First-principles data

The (131) surface of ScNiSi2 (space group Cmcm) (no spin) was studied in r²SCAN, where its work function φ equals 4.34 eV. The (100) surface of BaIrGe3 (space group I4mm) was studied in r²SCAN, where its work function φ equals 3.59 eV. Cr3Mn2 (102) (space group I4/mmm, #139) was studied in r2SCAN+rVV10, where its work function φ equals 3.93 eV. The (001) surface of Mn2Ru2Al (space group I4/mmm) was studied in r²SCAN, where its work function φ equals 3.81 eV. HfFeP (210) (space group Pnma, #62) was studied in r²SCAN, where its work function φ equals 3.88 eV. Zr3Mn3GaSn4 (10-10) (space group P63/mmc, #194) was studied in r²SCAN, where its work function φ equals 4.14 eV. Within r²SCAN, MnCoGa (01-12) (space group P-3m1, #164) is found to have a work function φ of 4.58 eV. Within r²SCAN, FeNi (011) (space group Pmma, #51) is found to have a work function φ of 4.59 eV.